Computed values

formula, space group, case, measured, functional, result
Cd3ZnS4, #186, -, -, r2SCAN+rVV10, mass density 4.69 g/cc; formation energy with respect to competing phases 7 meV/atom; cohesive energy (E_coh) 3.07 eV/atom
wurtzite aluminium arsenide, #186, -, AlAs (F-43m): formation enthalpy = -27.8 kcal/mol (298 K), HSE, formation energy -0.61 eV/atom
Mn2PtO6, #162, -, -, r2SCAN+U, shear modulus G 140 GPa; Young modulus 353 GPa
Sb5Te4, P-3m1, (01-13) surface, -, r2SCAN+rVV10, surface energy 0.34 J/m²